Computed values

Sb_3 cluster on monolayer WSe2, adsorption only, no surface reaction; r2SCAN+rVV10 (remark: this method missed its lab check); energy of the heaped or upright form less the flat-lying form: 0.20 eV
supported Al_5 cluster on θ-TaN(0001) terminated by a complete NH layer at the next N positions, adsorption only, no surface reaction; r2SCAN+rVV10 (remark: this method missed its lab check; the program warned about an electronic state; the slab's magnetism may be an artefact; an idealized termination; the flat form isn't level); energy of the heaped or upright form less the flat-lying form: -2.30 eV
Cu_2 cluster on the clean MgO(100) surface, adsorption only, no surface reaction; HSE06+D3(BJ)//r2SCAN+rVV10 (remark: the same calculation in r2SCAN+rVV10 missed its lab check); energy of the heaped or upright form less the flat-lying form: -0.22 eV
W_6 cluster on the clean TaC(100) surface, adsorption only, no surface reaction; RPBE (remark: the same calculation in r2SCAN+rVV10 missed its lab check; a larger cell may hold a lower, longer shape); energy of the heaped or upright form less the flat-lying form: 0.40 eV
Mo_4 on ML 1T-PtSe2, adsorption only, no surface reaction; PBEsol (remark: the same calculation in r2SCAN+rVV10 missed its lab check; rests on an intact structure that is metastable against reacting with the surface; the heaped form may be barely stable, or a saddle; the flat form isn't level); energy of the heaped or upright form less the flat-lying form: -0.31 eV
Mo_5/α-Al2O3(0001) (clean surface), adsorption only, no surface reaction; PBEsol (remark: the same calculation in r2SCAN+rVV10 missed its lab check; the program warned about an electronic state; the flat form isn't level); energy of the heaped or upright form less the flat-lying form: -0.47 eV
Bi2/H-Si(111), with one H on every top Si atom, adsorption only, no surface reaction; rev-vdW-DF2 (remark: the same calculation in r2SCAN+rVV10 missed its lab check); energy of the heaped or upright form less the flat-lying form: 0.05 eV
2-atom molybdenum nucleus on the graphene surface, adsorption only, no surface reaction; r2SCAN+rVV10 (remark: this method missed its lab check); energy of the heaped or upright form less the flat-lying form: -0.04 eV
a 5-atom Zn cluster on Ru(0001), unreacted with the surface; RPBE (remark: the same calculation in r2SCAN+rVV10 missed its lab check; a larger cell may hold a lower, longer shape); energy of the heaped or upright form less the flat-lying form: 0.48 eV
Mo_3 cluster on the clean NiAl(110) surface, adsorption only, no surface reaction; RPBE (remark: the same calculation in r2SCAN+rVV10 missed its lab check; rests on an intact structure that is metastable against reacting with the surface); energy of the heaped or upright form less the flat-lying form: 1.88 eV
adsorbed Cu cluster of size n = 3 on Ta(110), adsorption only, no surface reaction; RPBE (remark: the same calculation in r2SCAN+rVV10 missed its lab check); energy of the heaped or upright form less the flat-lying form: 1.57 eV
6-atom Ir cluster on TiN(111) capped by 1 ML O occupying the N sites of the following layer, adsorption only, no surface reaction; RPBE (remark: the same calculation in r2SCAN+rVV10 missed its lab check; an idealized termination); energy of the heaped or upright form less the flat-lying form: -2.51 eV
3-atom W cluster on bare WC(0001), ending in W, adsorption only, no surface reaction; PBEsol (remark: the same calculation in r2SCAN+rVV10 missed its lab check); energy of the heaped or upright form less the flat-lying form: 3.42 eV
adsorbed Sn cluster of size n = 4 on Cu(111), adsorption only, no surface reaction; r2SCAN+rVV10 (remark: this method missed its lab check; a larger cell may hold a lower, longer shape); energy of the heaped or upright form less the flat-lying form: 1.10 eV
Cu cluster of 2 atoms on β-Si3N4(10-10) carrying 4.5 NH2/nm² and 4.5 NH/nm², adsorption only, no surface reaction; r2SCAN+rVV10 (remark: this method missed its lab check; may include a change of the surface itself; an atom lies within the surface); energy of the heaped or upright form less the flat-lying form: 0.22 eV
Ni_6 cluster on monolayer MoS2, adsorption only, no surface reaction; rev-vdW-DF2 (remark: the same calculation in r2SCAN+rVV10 missed its lab check); energy of the heaped or upright form less the flat-lying form: 0.49 eV
adsorbed Pt cluster of size n = 5 on Ir(111), adsorption only, no surface reaction; r2SCAN+rVV10 (remark: this method missed its lab check; a larger cell may hold a lower, longer shape); energy of the heaped or upright form less the flat-lying form: 0.89 eV
adsorbed Mo cluster of size n = 4 on Co(0001), adsorption only, no surface reaction; r2SCAN+rVV10 (remark: this method missed its lab check); energy of the heaped or upright form less the flat-lying form: 1.60 eV
cluster of 6 Pt atoms on Pt(111), adsorption only, no surface reaction; r2SCAN+rVV10 (remark: this method missed its lab check; a larger cell may hold a lower, longer shape; the program warned about an electronic state); energy of the heaped or upright form less the flat-lying form: 0.70 eV
5-atom Ir cluster on the bare m-HfO2(-111) surface, adsorption only, no surface reaction; r2SCAN+rVV10 (remark: this method missed its lab check; the flat form isn't level); energy of the heaped or upright form less the flat-lying form: -0.53 eV
Sn_3 cluster on the clean GaN(10-10) surface, adsorption only, no surface reaction; PBEsol (remark: the same calculation in r2SCAN+rVV10 missed its lab check); energy of the heaped or upright form less the flat-lying form: 1.25 eV
adsorbed Au cluster of size n = 3 on Mo(110), adsorption only, no surface reaction; r2SCAN+rVV10 (remark: this method missed its lab check); energy of the heaped or upright form less the flat-lying form: 1.35 eV
Mo_5 cluster on monolayer MoSe2, adsorption only, no surface reaction; rev-vdW-DF2 (remark: the same calculation in r2SCAN+rVV10 missed its lab check; the flat form isn't level); energy of the heaped or upright form less the flat-lying form: -1.53 eV
a 6-atom Pt cluster on bare wurtzite ZnO(10-10), unreacted with the surface; r2SCAN+rVV10 (remark: this method missed its lab check; rests on an intact structure that is metastable against reacting with the surface); energy of the heaped or upright form less the flat-lying form: -0.57 eV
6-atom Al cluster on the bare (001) surface of tetragonal, β-Mo2N-type W2N, adsorption only, no surface reaction; r2SCAN+rVV10 (remark: this method missed its lab check; the program warned about an electronic state; the slab's magnetism may be an artefact; the surface is metastable, as it has a lower form); energy of the heaped or upright form less the flat-lying form: 0.90 eV
W_4 cluster on the clean ZrN(100) surface, adsorption only, no surface reaction; r2SCAN+rVV10 (remark: this method missed its lab check); energy of the heaped or upright form less the flat-lying form: 2.08 eV
Ta_4/h-BN monolayer, adsorption only, no surface reaction; r2SCAN+rVV10 (remark: this method missed its lab check); energy of the heaped or upright form less the flat-lying form: 0.05 eV
cluster of 3 tungsten atoms on the (101) face of α-cristobalite SiO2 bearing 4.9 silicon-bound CH3 groups per square nanometer, adsorption only, no surface reaction; PBEsol (remark: the same calculation in r2SCAN+rVV10 missed its lab check; rests on an intact structure that is metastable against reacting with the surface; the flat form isn't level); energy of the heaped or upright form less the flat-lying form: -0.55 eV
Ru_5 cluster on the clean TiC(100) surface, adsorption only, no surface reaction; r2SCAN+rVV10 (remark: this method missed its lab check); energy of the heaped or upright form less the flat-lying form: 0.50 eV
adsorbed Cu cluster of size n = 4 on Rh(111), adsorption only, no surface reaction; PBEsol (remark: the same calculation in r2SCAN+rVV10 missed its lab check); energy of the heaped or upright form less the flat-lying form: 0.94 eV
adsorbed Mo cluster of size n = 6 on W(110), adsorption only, no surface reaction; RPBE (remark: the same calculation in r2SCAN+rVV10 missed its lab check); energy of the heaped or upright form less the flat-lying form: 1.70 eV
a 4-atom Mo cluster on monolayer MoTe2, unreacted with the surface; r2SCAN+rVV10 (remark: this method missed its lab check; the program warned about an electronic state); energy of the heaped or upright form less the flat-lying form: -0.39 eV